Calculated properties

Q: What does LAK ΔSCF on r2SCAN geometries give for an In atom (neighbours O at 2.05, 2.12, 2.16, 2.18 and 2.23 Å; nearest metal Ga at 2.99 Å) in non-crystalline In-Ga oxide of metal composition In:Ga = 3:1 (defect-free, quenched sample 1) (remark: not checked against measurements; a learned potential made the glass)?
A: The In 3d core-level binding energy shift relative to the In average in the defect-free film is 0.15 eV.

Q: What does LAK ΔSCF on r2SCAN geometries give for an In atom (with a share of the trapped electrons; neighbours O at 2.10, 2.18, 2.34 and 2.35 Å; nearest metal In at 3.03 Å; 3.65 Å from the defect) at interstitial H (charge -1; as a hydroxyl; nearest metals Ga at 2.4 Å, In at 2.8 Å, In at 2.8 Å, Ga at 2.9 Å and Zn at 2.9 Å) in a-InGaZnO4 at a low density of 5.53 g/cm³ (remark: not checked against measurements; a learned potential made the glass; it may ionize in a larger cell; metals trap two of the electrons, and in HSE06 such forms are almost never as stable as charge +1; includes a lasting rearrangement of the glass; without the cell's charged background, about 0.2 eV higher per unit of positive charge)?
A: The In 3d core-level binding energy shift relative to the In average in the defect-free film is -0.39 eV.

Q: What does LAK ΔSCF on r2SCAN geometries give for an In atom (neighbours O at 2.03, 2.08, 2.20 and 2.36 Å; H at 1.86 Å; nearest metal In at 3.09 Å; 1.86 Å from the defect) at an O vacancy holding two H (charge +2; as one H on metal and a hydroxyl; the missing O was bonded to 2 In and 2 Zn; nearest metals In at 2.0 Å, Zn at 2.2 Å, In at 2.4 Å, Zn at 2.7 Å and Zn at 3.1 Å) in amorphous In-Ga-Zn-O (In:Ga:Zn = 3:1:1) (remark: not checked against measurements; a learned potential made the glass; without the cell's charged background, about 0.2 eV higher per unit of positive charge)?
A: The In 3d core-level binding energy shift relative to the In average in the defect-free film is 0.53 eV.

Q: What does r2SCAN ΔSCF give for an In atom (neighbours O at 2.09, 2.13, 2.22, 2.22, 2.26 and 2.26 Å; nearest metal Zn at 3.13 Å) in amorphous In-Ga-Zn-O (In:Ga:Zn = 1:1:2) (defect-free, quenched sample 2) (remark: not checked against measurements; a learned potential made the glass)?
A: The In 3d core-level binding energy shift relative to the In average in the defect-free film is -0.28 eV.

Task: estimate the PBEsol ΔSCF on r2SCAN geometries result for the C-vacancy pair (C_{O}–V_{O}) in cubic indium(III) oxide (charge 0, atom: In with 4 O at 2.09 to 2.31 Å and 1 C at 2.12 Å, 2.1 Å from the defect) (remark: such values missed their lab check, which had only other elements).
Answer: In 3d BE shift referenced to the same crystallographic site in the pristine host -0.29 eV and ΔEB(In 3d) relative to the perfect-crystal In site average -0.28 eV

Q: What does r2SCAN ΔSCF give for an In atom (neighbours O at 2.02, 2.03 and 2.06 Å; H at 1.79 Å; nearest metal Ga at 3.37 Å; 1.79 Å from the defect) at an O vacancy holding one H (charge +1; as H on metal; the missing O was bonded to 3 In; nearest metals In at 1.8 Å, In at 2.2 Å, In at 2.3 Å, In at 3.2 Å and In at 3.6 Å) in amorphous In-Ga-Zn-O (In:Ga:Zn = 10:1:1) (remark: not checked against measurements; a learned potential made the glass; without the cell's charged background, about 0.2 eV higher per unit of positive charge)?
A: The In 3d core-level binding energy shift relative to the In average in the defect-free film is 0.63 eV.

Q: What does PBEsol ΔSCF on HSE06 geometries give for an In atom (bonded to 5 O at 2.04 to 2.30 Å; 2.8 Å from the defect's centre; 2.4 Å into the amorphous InGa3Zn2O8 from the interface) at an O vacancy with added 2 H (charge +2; 0.9 Å into the amorphous InGa3Zn2O8 from the interface) in a stack of a-Al2O3 on a-InGa3Zn2O8 (remark: atoms' shifts narrowly missed their lab check; one small model of the interface; includes a wider rearrangement of the stack)?
A: The ΔBE(In 3d) vs. the interior mean of defect-free amorphous InGa3Zn2O8 is 0.34 eV, the In 3d binding energy shift due to initial-state effects, relative to the line averaged over the interior of the amorphous InGa3Zn2O8 before the defect is introduced is 0.32 eV and the final-state shift ΔEFS(In 3d) vs. the mean line inside a-InGa3Zn2O8 without the defect is 0.02 eV.

Task: estimate the r2SCAN ΔSCF result for a metal with a share of the trapped electrons at an O vacancy (charge 0) in amorphous In-Ga-Zn-O (In:Ga:Zn = 3:1:2) (remark: not checked against measurements; a learned potential made the glass; some sites may ionize in a larger cell; some sites include a lasting rearrangement of the glass).
Answer: average In 3d binding energy shift for 21 sites occupied by In, with respect to the In average in the defect-free film -0.38 eV, lower end of the range of In 3d binding-energy shifts ΔEb at 21 In sites (zero at the In mean of the film without defects) -0.76 eV, highest In 3d core-level shift among 21 In sites, relative to the mean In 3d binding energy of the defect-free film 0.03 eV, 1-standard-deviation spread of the In 3d XPS chemical shift over the 21 sites at which that atom is indium 0.22 eV, ΔEB(In 3d) relative to the In average in the defect-free film (mean of the 5 sites coordinated to 3 O) -0.42 eV and ΔEB(In 3d) relative to the In average in the defect-free film (mean of the 9 sites coordinated to 4 O) -0.37 eV